Computed values

Calculations on Mo$_{5}$RuAl$_{2}$ (P$\bar{4}$m2, #115) ((110) biaxial strain, ε = +1.6%) with PBEsol yield a relative change in the (110) interplanar spacing of -1.217 %.
With LDA, we obtain for MgGeN$_{2}$ (R3m, #160) ((0001) biaxial strain, ε = -2%) (remark: doubtful; without LO-TO splitting) a highest-frequency Γ mode without LO–TO splitting of 860 1/cm.